Relaxed structures from a DFT study of Lu on Hf's site next to S on O's site in HfO2 (P21/c)

They can include metastable forms and reference structures, such as a clean host or a free molecule. Learned potentials proposed many of the starting structures, and made any amorphous part.

A periodic cell (Hf47LuO95S, charge +3), relaxed in r2SCAN:
144
Lattice="-4.2421 10.3633 -5.2226 4.2421 10.3633 5.2226 11.0983 -5.1817 -5.2226" pbc="T T T"
Lu 7.62 7.766 -8.986
O 6.104 6.464 -7.853
O 6.623 3.926 -7.718
O 6.614 9.174 -7.712
S 8.949 6.066 -7.225
O 3.32 6.961 -6.999
O 8.449 1.878 -6.934
Hf -0.013 8.014 -6.744
Hf 5.027 8.046 -6.75
O 9.14 4.684 -6.44
Hf 7.283 0.234 -6.315
Hf 2.195 5.4 -6.328
Hf 2.212 10.61 -6.34
Hf 7.309 10.581 -6.302
Hf 6.843 5.353 -6.217
O 9.003 -0.814 -6.089
O 3.975 4.367 -6.051
O 3.928 9.571 -6.058
O 9.024 9.384 -6.023
O -1.209 9.59 -5.936
O 5.747 11.714 -5.353
O 10.966 -3.886 -5.346
O 5.706 1.345 -5.327
O 10.866 1.355 -5.346
O 0.627 6.525 -5.33
O 10.884 6.578 -5.312
O 0.616 11.668 -5.316
O 10.855 11.713 -5.322
O 5.564 6.571 -5.248
O 6.167 3.832 -5.054
O 1.187 9.005 -5.142
O 6.229 9.033 -5.115
O 8.034 6.12 -4.64
O 8.006 0.877 -4.406
O 2.875 5.965 -4.368
O 2.938 11.22 -4.412
O 8.06 11.218 -4.422
Hf 9.716 -0.155 -4.158
Hf 9.791 5.061 -4.101
Hf -0.257 10.068 -4.128
Hf 9.774 10.145 -4.125
Hf 4.667 10.156 -4.133
Hf 9.772 15.332 -4.135
Hf 4.569 4.936 -4.038
Hf 6.854 2.383 -3.677
Hf 11.964 2.383 -3.718
Hf 1.813 7.535 -3.704
Hf 6.86 7.579 -3.682
Hf 12.019 7.579 -3.672
Hf 6.865 12.74 -3.725
Hf 1.832 12.752 -3.708
Hf 12.015 12.76 -3.693
O -2.17 11.026 -3.56
O 8.595 -1.718 -3.453
O 8.579 3.539 -3.526
O -1.502 8.521 -3.501
O 3.524 8.602 -3.456
O 8.601 13.796 -3.454
O 3.454 3.403 -3.379
O 8.585 8.645 -3.408
O 3.537 13.815 -3.431
O -1.545 13.747 -3.321
O 5.289 1.266 -2.706
O 10.394 1.3 -2.747
O 0.199 6.439 -2.702
O 5.299 6.42 -2.691
O 10.414 6.443 -2.72
O 0.321 11.6 -2.724
O 5.299 11.617 -2.73
O 10.433 11.615 -2.717
O 5.277 16.825 -2.72
O 5.793 -1.233 -2.512
O 0.695 3.929 -2.519
O 5.762 3.912 -2.467
O 10.91 3.956 -2.523
O 0.757 9.093 -2.513
O 5.803 9.098 -2.498
O 10.898 9.103 -2.504
O 0.795 14.343 -2.482
O 5.833 14.306 -2.516
O 7.641 6.852 -1.855
O 12.712 1.717 -1.808
O 7.622 1.77 -1.815
O 2.511 6.907 -1.791
O 12.729 6.93 -1.782
O 2.522 12.136 -1.757
O 7.585 12.08 -1.807
O 2.491 17.348 -1.765
O 2.435 1.72 -1.678
Hf -0.817 7.902 -1.601
Hf -0.891 2.827 -1.54
Hf 4.197 2.771 -1.482
Hf 9.356 2.831 -1.544
Hf 4.24 7.966 -1.519
Hf 9.324 8.002 -1.517
Hf 9.274 13.115 -1.545
Hf 4.258 13.182 -1.52
Hf -0.645 13.302 -1.487
Hf 1.254 0.128 -1.192
Hf 1.343 5.388 -1.084
Hf 6.437 5.379 -1.078
Hf 11.569 5.402 -1.074
Hf 1.377 10.597 -1.081
Hf 6.417 10.566 -1.076
Hf 1.387 15.826 -1.056
O 3.036 4.296 -0.771
O 8.171 4.32 -0.821
O 13.307 4.333 -0.815
O 3.054 9.496 -0.833
O 8.135 9.48 -0.792
O 3.098 14.73 -0.821
O 4.861 6.495 -0.096
O 9.996 6.528 -0.112
O 4.854 11.686 -0.112
O 0.155 3.936 0.017
O 5.354 3.826 0.129
O 10.489 3.855 0.088
O 5.354 9.008 0.106
O 0.102 9.059 0.07
O 10.467 9.05 0.101
O 5.388 14.188 0.1
O 0.314 14.269 0.134
O 0.29 19.406 0.12
O 2.037 6.006 0.842
O 7.19 6.055 0.813
O 12.306 6.053 0.826
O 2.04 11.194 0.833
O 7.155 11.222 0.835
O 2.064 16.387 0.873
Hf 3.786 4.964 1.104
Hf 8.92 4.98 1.078
Hf 3.769 10.131 1.068
Hf 8.889 10.157 1.092
Hf 3.818 15.329 1.073
Hf 6.008 7.546 1.513
Hf 11.102 7.574 1.512
Hf 5.971 12.722 1.533
O 2.594 8.615 1.778
O 7.7 8.672 1.839
O 2.653 13.792 1.778
O 4.436 6.444 2.51
O 4.409 11.598 2.481
O 4.893 9.094 2.692
Hf 3.323 7.955 3.693

A periodic cell (Hf47LuO95S, charge +1), relaxed in r2SCAN:
144
Lattice="-4.2421 10.3633 -5.2226 4.2421 10.3633 5.2226 11.0983 -5.1817 -5.2226" pbc="T T T"
Hf 7.697 7.599 -8.956
O 6.198 6.452 -7.972
O 6.567 3.804 -7.811
O 6.688 9.084 -7.702
O 8.476 1.711 -7.036
O 3.392 6.892 -7.029
Hf 5.033 2.75 -6.76
O 8.571 6.847 -6.755
Hf -0.015 8.006 -6.737
Hf 5.091 7.983 -6.731
Lu 7.174 5.186 -6.374
Hf 7.298 0.198 -6.328
Hf 2.196 5.4 -6.32
Hf 2.184 10.586 -6.335
Hf 7.316 10.6 -6.318
O 9.084 9.58 -6.087
O 9.028 -0.873 -6.027
O 3.916 4.311 -6.034
O 9.079 4.266 -5.953
O -1.204 9.5 -5.996
O 3.894 9.492 -6.042
O 5.726 1.291 -5.354
O 10.85 -3.836 -5.338
O 10.854 1.317 -5.34
O 0.628 6.52 -5.345
O 0.616 11.699 -5.35
O 5.715 11.725 -5.347
O 10.866 11.709 -5.327
O 5.73 6.53 -5.23
O 6.157 3.779 -5.079
S 8.61 7.031 -5.055
O 1.119 9.039 -5.113
O 6.181 9.095 -5.11
O 8.058 0.892 -4.431
O 2.918 6.042 -4.404
O 2.923 11.256 -4.446
O 8.046 11.263 -4.446
O -2.211 11.232 -4.326
Hf 9.938 4.875 -4.174
Hf 9.746 15.311 -4.151
Hf 9.753 -0.205 -4.134
Hf 4.625 4.958 -4.12
Hf -0.463 10.161 -4.12
Hf 4.605 10.189 -4.147
Hf 9.742 10.15 -4.139
Hf 12.029 2.338 -3.695
Hf 6.869 2.367 -3.699
Hf 12.039 7.537 -3.72
Hf 1.754 7.565 -3.712
Hf 6.839 12.738 -3.723
Hf 11.979 12.723 -3.709
Hf 1.772 12.756 -3.723
Hf 6.658 7.695 -3.627
O 8.6 -1.717 -3.406
O 3.461 3.457 -3.402
O 8.553 3.593 -3.409
O 3.479 8.638 -3.417
O -1.653 8.654 -3.399
O -1.63 13.771 -3.369
O 8.525 13.835 -3.426
O 3.476 13.86 -3.413
O 8.45 8.812 -3.28
O 10.431 6.421 -2.788
O 0.213 11.651 -2.752
O 5.306 1.264 -2.735
O 10.415 1.253 -2.731
O 0.192 6.436 -2.736
O 5.235 6.445 -2.67
O 5.282 11.623 -2.729
O 10.403 11.575 -2.732
O 5.314 16.814 -2.735
O 5.798 -1.254 -2.506
O 0.684 3.924 -2.49
O 5.782 3.934 -2.494
O 10.938 3.901 -2.516
O 0.676 9.114 -2.512
O 5.736 9.122 -2.465
O 10.881 9.063 -2.509
O 0.726 14.312 -2.501
O 5.794 14.294 -2.504
O 7.682 6.741 -2.048
O 2.5 1.717 -1.78
O 7.63 1.722 -1.829
O 12.726 1.747 -1.799
O 2.465 6.922 -1.776
O 12.73 6.905 -1.811
O 7.596 12.036 -1.828
O 2.541 12.086 -1.838
O 2.527 17.256 -1.81
Hf -0.896 2.805 -1.529
Hf 4.213 2.806 -1.518
Hf 9.328 2.831 -1.533
Hf -0.892 7.97 -1.536
Hf 4.181 7.963 -1.475
Hf 9.318 7.988 -1.549
Hf -0.75 13.226 -1.502
Hf 4.238 13.183 -1.525
Hf 1.321 0.213 -1.064
Hf 1.32 5.391 -1.095
Hf 6.436 5.391 -1.098
Hf 11.553 5.405 -1.103
Hf 1.413 10.569 -1.139
Hf 6.425 10.575 -1.056
Hf 1.352 15.788 -1.073
O 3.036 4.305 -0.79
O 8.127 4.279 -0.78
O 13.273 4.32 -0.821
O 3.097 9.503 -0.796
O 3.051 14.67 -0.801
O 8.092 9.394 -0.734
O -0.013 11.67 -0.181
O 4.857 6.497 -0.086
O 9.977 6.513 -0.147
O 4.879 11.696 -0.104
O 0.241 3.838 0.119
O 5.355 3.853 0.113
O 10.462 3.865 0.09
O 0.333 8.992 0.108
O 5.373 9.009 0.132
O 10.47 9.021 0.103
O 0.263 14.221 0.124
O 5.37 14.207 0.113
O 0.242 19.4 0.106
O 7.225 6.128 0.733
O 2.059 6.001 0.827
O 12.288 6.06 0.789
O 2.137 11.213 0.83
O 7.195 11.247 0.804
O 2.089 16.416 0.806
Hf 3.782 4.95 1.102
Hf 8.904 4.979 1.076
Hf 3.817 10.139 1.117
Hf 8.899 10.128 1.09
Hf 3.805 15.328 1.083
Hf 6.008 7.556 1.534
Hf 11.12 7.557 1.513
Hf 5.999 12.732 1.535
O 2.649 8.604 1.789
O 2.626 13.826 1.803
O 7.705 8.67 1.853
O 4.439 6.435 2.511
O 4.442 11.618 2.515
O 4.939 9.11 2.746
Hf 3.364 7.988 3.703

A periodic cell (Hf47LuO95S, charge -1), relaxed in r2SCAN:
144
Lattice="-4.2421 10.3633 -5.2226 4.2421 10.3633 5.2226 11.0983 -5.1817 -5.2226" pbc="T T T"
Hf 7.572 7.757 -8.844
O 6.068 6.486 -7.893
O 6.64 3.912 -7.722
O 6.59 9.188 -7.692
O 8.459 1.762 -6.989
O 3.325 6.949 -6.981
Hf 5.098 2.822 -6.758
O 8.285 7.207 -6.741
Hf -0.006 7.971 -6.745
Hf 5.062 7.981 -6.703
Hf 7.346 5.435 -6.368
Hf 7.284 0.219 -6.326
Hf 2.194 5.383 -6.308
Hf 2.213 10.583 -6.327
Hf 7.304 10.612 -6.284
O 9.021 -0.832 -6.055
O 9.07 4.357 -6.099
O 9.083 9.618 -6.079
O 3.93 4.332 -6.048
O -1.037 9.511 -6.003
O 3.944 9.551 -6.047
O 10.773 -3.746 -5.284
O 5.718 1.342 -5.339
O 10.837 1.351 -5.331
O 0.621 6.486 -5.323
O 5.721 6.517 -5.311
O 10.828 6.509 -5.339
O 0.634 11.668 -5.313
O 5.733 11.718 -5.323
O 10.859 11.654 -5.345
O 6.245 3.853 -5.13
O 1.272 8.949 -5.129
O 6.23 9.035 -5.098
O 7.998 0.859 -4.404
O 2.945 6.002 -4.398
O 8.011 5.97 -4.376
O 2.925 11.206 -4.388
O 8.035 11.216 -4.381
Hf 9.71 -0.163 -4.14
Hf 4.691 4.959 -4.139
Hf 9.765 4.965 -4.146
Hf -0.231 10.032 -4.118
Hf 4.664 10.15 -4.122
Hf 9.781 10.158 -4.147
Hf 9.813 15.352 -4.142
S -2.453 10.826 -3.757
Hf 6.855 2.399 -3.706
Hf 11.973 2.389 -3.704
Hf 1.807 7.496 -3.685
Hf 6.886 7.543 -3.717
Hf 11.978 7.551 -3.703
Hf 1.768 12.74 -3.683
Hf 12.022 12.722 -3.717
Hf 6.88 12.755 -3.69
O 8.613 3.422 -3.457
O -1.428 8.374 -3.514
O 8.618 8.605 -3.467
O 8.598 -1.732 -3.433
O 3.511 3.442 -3.439
O 3.527 8.599 -3.435
O -1.669 13.786 -3.435
O 3.501 13.804 -3.431
O 8.594 13.828 -3.441
O 5.303 1.257 -2.723
O 10.391 1.284 -2.724
O 0.231 6.388 -2.697
O 5.308 6.432 -2.711
O 10.403 6.435 -2.731
O 0.24 11.596 -2.701
O 5.303 11.618 -2.719
O 10.424 11.619 -2.735
O 5.309 16.783 -2.731
O 5.801 -1.25 -2.516
O 0.681 3.912 -2.487
O 5.812 3.93 -2.506
O 10.899 3.941 -2.506
O 0.761 9.076 -2.49
O 5.816 9.11 -2.5
O 10.904 9.112 -2.512
O 0.661 14.273 -2.51
O 5.802 14.285 -2.497
O 2.503 1.797 -1.767
O 7.604 1.751 -1.792
O 12.675 1.779 -1.774
O 2.523 6.908 -1.772
O 7.604 6.925 -1.79
O 12.691 6.941 -1.787
O 2.515 12.103 -1.776
O 7.606 12.105 -1.79
O 2.484 17.278 -1.776
Hf -0.9 2.802 -1.524
Hf 4.214 2.795 -1.525
Hf 9.337 2.815 -1.53
Hf -0.886 7.966 -1.539
Hf 4.247 7.99 -1.518
Hf 9.336 7.984 -1.535
Hf -0.946 13.166 -1.506
Hf 4.237 13.162 -1.513
Lu 1.315 0.149 -1.105
Hf 1.328 5.395 -1.078
Hf 6.436 5.399 -1.084
Hf 11.558 5.4 -1.084
Hf 1.337 10.585 -1.074
Hf 6.445 10.581 -1.088
Hf 1.318 15.735 -1.096
O 3.064 4.341 -0.816
O 8.169 4.335 -0.832
O 13.291 4.363 -0.841
O 3.071 9.512 -0.827
O 8.179 9.512 -0.828
O 3.064 14.683 -0.827
O 4.864 6.511 -0.098
O 9.972 6.525 -0.116
O 4.877 11.688 -0.116
O 5.36 3.832 0.114
O 0.215 3.927 0.116
O 10.472 3.853 0.106
O 0.249 9.031 0.1
O 5.377 9.02 0.097
O 10.477 9.027 0.101
O 0.23 14.177 0.095
O 5.366 14.195 0.121
O 0.154 19.27 0.093
O 2.045 6.031 0.841
O 7.171 6.023 0.823
O 12.272 6.023 0.834
O 2.045 11.211 0.822
O 7.168 11.201 0.836
O 2.022 16.321 0.836
Hf 3.777 4.949 1.093
Hf 8.902 4.965 1.083
Hf 3.793 10.142 1.089
Hf 8.901 10.14 1.09
Hf 3.787 15.31 1.093
Hf 5.991 7.551 1.529
Hf 11.121 7.553 1.518
Hf 6.008 12.727 1.556
O 2.585 8.635 1.78
O 7.733 8.613 1.792
O 2.608 13.796 1.778
O 4.418 6.409 2.5
O 4.385 11.638 2.461
O 4.884 9.039 2.656
Hf 3.338 7.972 3.692
